B1 N1 Ti2 (space group #186); DFT-r2SCAN; ρ 4.91 g cm⁻³; energy relative to competing phases 68 meV per atom; E_coh 6.48 eV per atom; total density of states (TDOS) at EF 0.48 per eV per atom
Ba1 Pt3 Sb2 (space group #164); DFT-r2SCAN; ρ 11.56 g cm⁻³; energy relative to competing phases 83 meV per atom; E_coh 4.70 eV per atom; total density of states (TDOS) at EF 0.47 per eV per atom
Ca3 Cs1 O1 (space group #99); DFT-r2SCAN; ρ 2.00 g cm⁻³; energy relative to competing phases 58 meV per atom; E_coh 3.18 eV per atom; total density of states (TDOS) at EF 0.68 per eV per atom
Al2 Cd2 O5 (space group #46); DFT-r2SCAN; ρ 5.98 g cm⁻³; energy relative to competing phases 64 meV per atom; E_coh 4.95 eV per atom